Computed values

Q: What does DFT-PBEsol give for Ta4Cr3C7 (R3) (spins parallel)?
A: The cell parameter a is 8.078 Å, the cell parameter along the c axis is 7.470 Å, the theoretical density is 11.38 g/cm^3 and the mean NN distance is 2.084 Å.

Task: estimate the DFT-HSE06 result for a sheet of Ga2TeSe (remark: doubtful).
Answer: CBM depth below vacuum 3.89 eV